Calculated properties

rev-vdW-DF2 predicts that the loss of one H atom from adsorbed PH2 to the Co/Si-terminated CoSi2(110) surface, leaving PH* and H* has a TS P···H distance (bond cleavage) of 1.98 angstrom, an imaginary frequency of the transition state (magnitude, rigid slab) of 376 cm⁻¹, a q_ads(TS), net Bader charge of -0.54 e and a ZPE correction to E_a,fwd of -0.10 eV.
rev-vdW-DF2 gives the loss of one H atom from adsorbed PH2 to the Al/Ru-terminated RuAl(110) surface, leaving PH* and H* (remark: the saddle is mainly another motion than the bond's breaking) a TS P···H distance (bond cleavage) of 1.47 angstrom, an imaginary frequency of the transition state (magnitude, rigid slab) of 533 cm⁻¹, a q_ads(TS), net Bader charge of -0.27 e and a ZPE correction to E_a,fwd of -0.07 eV.